At the DFT (LDA) level, the (110) surface plane of zinc-blende boron monoarsenide (d_slab = 5.1 Å) (remark: doubtful: it includes the strain energy of another functional's geometry) shows a surface energy of 1.85 J m⁻².
According to DFT-PBEsol, the (010) surface plane of TiTaSi4 in Amm2 (d_slab = 7.1 Å) has a surface energy of 2.01 J m⁻².
According to PET-OMAD-S+D3(BJ) (machine-learned potential), the (11-20) surface plane of InGa4Sb5 in R3m (d_slab = 6.6 Å) has a surface energy of 0.74 J m⁻².
According to DFT-PBE, the (101) surface of tetragonal BaNi2As2 in I4/mmm (11.6 Å film) (remark: doubtful: it includes the strain energy of another functional's geometry) has a surface energy of 0.58 J m⁻².
According to r2SCAN+rVV10, the (010) surface of PtNiGeSi in P21/m (3.5 Å film) has a surface energy of 1.39 J m⁻².
At the DFT-PBEsol level, the (11-20) surface plane of WC-type tantalum(IV) carbide in P-6m2 (d_slab = 6.1 Å) (remark: doubtful: it includes the strain energy of another functional's geometry) shows a surface energy of 2.86 J m⁻². In the lab, TaC (phase not stated) shows a mean surface energy of 1.29 J/m² (1373 K).
According to DFT-PBEsol, the (11-20) surface plane of CSi3 in P3m1 (d_slab = 10.1 Å) has a surface energy of 0.63 J m⁻².
At the DFT-r2SCAN level, the (11-20) surface plane of L11 PtCu (d_slab = 8.2 Å) (remark: doubtful: it includes the strain energy of another functional's geometry) shows a surface energy of 2.15 J m⁻².
At the PET-OMat-S (machine-learned potential) level, the (11-20) surface plane of WC-type vanadium(III) nitride in P-6m2 (d_slab = 6.9 Å) shows a surface energy of 3.10 J m⁻².
At the DFT (LDA) level, the (111) surface of vacancy-ordered double perovskite Rb2SnBr6 in Fm-3m (19.1 Å film) (remark: doubtful: it includes the strain energy of another functional's geometry) shows a surface energy of 0.10 J m⁻².
At the DFT (LDA) level, the (11-20) surface plane of hcp rhenium in P63/mmc (d_slab = 6.9 Å) (remark: doubtful: it includes the strain energy of another functional's geometry) shows a surface energy of 3.75 J m⁻².
According to DFT-PBEsol, the (001) surface plane of C49 zirconium disilicide (d_slab = 9.1 Å) has a surface energy of 1.74 J m⁻².